When $\mathrm{V_{Y}}^{0}$ (site 2 of 2) in SnIn$_{2}$Pd$_{2}$RhY$_{3}$ [Cm, No. 8] (27-atom supercell, elemental reference states) is calculated with LDA (remark: doubtful: it includes the strain energy of another functional's geometry), the formation energy is 3.85 eV.
When $\mathrm{V_{Te}}^{0}$ (site 2 of 5) in Pd$_{4}$Te$_{5}$S$_{3}$ [P3m1, No. 156] (36-atom supercell, elemental reference states) is calculated with r2SCAN+rVV10, the formation energy is 0.81 eV.
When $\mathrm{V_{Ga}}^{0}$ in gallium(III) nitride [P4$_{2}$/mnm, No. 136] (32-atom supercell, Ga-rich conditions) is calculated with PBEsol, the formation energy is 7.45 eV.
We ran PET-OMat-S (machine-learned potential) on $\mathrm{S_{Te}}^{0}$ (site 3 of 4) in Sn$_{3}$Ge$_{4}$S$_{3}$Te$_{4}$ [Cm, No. 8] (42-atom supercell, elemental reference states) and found that its formation energy is -0.22 eV.
We ran PBEsol on $\mathrm{Te_{Os}}^{0}$ in OsRuTe$_{4}$ [P2/m, No. 10] (24-atom supercell, elemental reference states) and found that its formation energy is 3.81 eV.
We ran PBEsol on $\mathrm{Vac_{V}}^{0}$ in a sheet of vanadium(IV) selenide (36-atom supercell, V-rich conditions) and found that its formation energy is 3.76 eV.
When $\mathrm{V_{Ta}}^{0}$ in a sheet of NiPdTaTe$_{3}$ (36-atom supercell, elemental reference states) is calculated with HSE06 (remark: doubtful: it includes the strain energy of another functional's geometry), the formation energy is 3.95 eV.
We ran PBEsol on a neutral O vacancy in Ba2HfFeO6 [Fm-3m] (30-atom cell, from the pure elements) (remark: doubtful: the cells may be in different spin or electronic states, so their differences needn't come from the stated change) and found that its formation energy is 3.97 eV.
When $\mathrm{Si_{Al}}^{0}$ in Al$_{4}$IrCaSi$_{2}$ [P4/mmm, No. 123] (32-atom supercell, elemental reference states) is calculated with HSE06 (remark: doubtful: it includes the strain energy of another functional's geometry), the formation energy is 0.70 eV.
When $\mathrm{V_{C}}^{0}$ (site 1 of 5) in TiSi$_{3}$TaC$_{5}$ [P3m1, No. 156] (40-atom supercell, elemental reference states) is calculated with LDA (remark: doubtful: it includes the strain energy of another functional's geometry), the formation energy is 0.99 eV.
We ran HSE06 on a neutral Au-on-Pd antisite (site 3 of 3) in Pd5Au [C2/m] (36-atom cell, Au-rich) (remark: doubtful: it includes the strain energy of another functional's geometry) and found that its formation energy is -0.23 eV.
We ran PBEsol on a neutral Pt vacancy (site 3 of 3) in Pt5Pd [P4/mmm] (24-atom cell, Pt-rich) and found that its formation energy is 1.06 eV.
When a neutral Al interstitial in wurtzite AlAs [P63mc] (48-atom cell, As-rich) is calculated with PBEsol, the formation energy is 3.63 eV.
When $\mathrm{Cu_{i}}^{0}$ in Al$_{5}$P$_{2}$Sb$_{3}$ [I$\bar{4}$m2, No. 119] (50-atom supercell, elemental reference states) is calculated with HSE06 (remark: doubtful: it includes the strain energy of another functional's geometry), the formation energy is 1.63 eV.
When $\mathrm{Pd_{Au}}^{0}$ (site 1 of 2) in Au$_{4}$PdIr$_{3}$La$_{8}$ [R$\bar{3}$m, No. 166] (32-atom supercell, elemental reference states) is calculated with MS-B86bl (remark: doubtful: it includes the strain energy of another functional's geometry), the formation energy is 0.22 eV.
When $\mathrm{V_{Mn}}^{0}$ in MnNaRb$_{2}$H$_{6}$ [P$\bar{3}$m1, No. 164] (60-atom supercell, elemental reference states) is calculated with PBEsol, the formation energy is 1.99 eV.